{"formula": "a-SiO2 slab with 4.1 surface OH per nm²", "case": "reaction O-[C3H9Si]* + Hf(NO3)4 → O-Hf(NO3)3* + [C3H9Si]NO3 at a full inhibitor layer of (dimethylamino)trimethylsilane (bound by SiMe3(NMe2) + H* → SiC3H9* + C2H7N; 2.8 per nm²), less one molecule per cell,, 1.45 nm² periodic slab, gas held at 10 Pa", "xc": "transition-state theory on HSE06-D3(BJ)//r²SCAN+rVV10", "remark": "not checked against measurements; one patch of a glass that a learned potential made; the slab has a lower form; with estimated vibrations", "log10 of the net rate per site in s⁻¹ at 150 °C, ignoring competing reactions": -18.9, "log10 of the net rate per site in s⁻¹ at 250 °C, ignoring competing reactions": -15.9, "log10 of the net rate per site in s⁻¹ at 350 °C, ignoring competing reactions": -13.8}
{"formula": "amorphous Si3N4 with 4.3 NH2 and 4.3 NH per nm²", "case": "reaction Ru(dmbd)(CO)3 → RuC9H10O3(NH2)* (in which the surface's Si-N bond parts, with what it took from the surface in brackets; Ru(dmbd)(CO)3 = tricarbonyl(2,3-dimethylbutadiene)ruthenium) at a full inhibitor layer of acetic acid (bound by AcOH + NH2* → C2H3O2* + NH3; 4.3 per nm²), less one molecule per cell,, 1.16 nm² cell, gas at 10 Pa", "xc": "transition-state theory on HSE06-D3(BJ)//r²SCAN+rVV10", "remark": "not checked against measurements; an unconfirmed saddle; its edge-sharing tetrahedra may be unusually reactive; one patch of a glass that a learned potential made; the slab has a lower form; with estimated vibrations", "log10 of the net rate per site in s⁻¹ at 150 °C, ignoring competing reactions": -14.2, "log10 of the net rate per site in s⁻¹ at 250 °C, ignoring competing reactions": -12.1, "log10 of the net rate per site in s⁻¹ at 350 °C, ignoring competing reactions": -11.5}
{"formula": "bare Ru(0001)", "case": "reaction Ru(EtCp)2 → C14H17Ru* + H* (by C-H scission; Ru(EtCp)2 = bis(ethylcyclopentadienyl)ruthenium) at a full inhibitor layer of pivalic acid (bound by tBuCOOH → C5H9O2* + ½ H2; 3.8 per nm²), less one molecule per cell,, 1.57 nm² cell, gas at 10 Pa", "xc": "transition-state theory on rev-vdW-DF2//r²SCAN+rVV10", "remark": "not checked against measurements; a higher saddle may lie on the way; an unconfirmed saddle; assumes that the H is carried off; the inhibitors move aside, over an unknown barrier; with estimated vibrations", "log10 of the net rate per site in s⁻¹ at 150 °C, ignoring competing reactions": -4.7, "log10 of the net rate per site in s⁻¹ at 250 °C, ignoring competing reactions": -4.1, "log10 of the net rate per site in s⁻¹ at 350 °C, ignoring competing reactions": -3.7}